Simulation summary

low-cristobalite SiO2 (101) facet terminated by single silanols at 4.9/nm², W atom (in F4HW; bonded to H and 4 F, and to 2 O of the surface) of the adsorbed product of the step O-WF5* + Si2H6 → O-WHF4* + SiH2(SiH3)F (earlier: WF6 binds at O-H and loses F as HF), coverage 0.61 per nm² / r2SCAN+rVV10 (remark: the product may have lower forms) / bond length W-H: 1.68 Å / shortest bond length W-F: 1.85 Å / longest bond length W-F: 1.90 Å / shortest bond length W-O (to the surface): 1.85 Å / longest bond length W-O (to the surface): 2.55 Å / height above the adsorbate-free surface's top heavy atom: 1.3 Å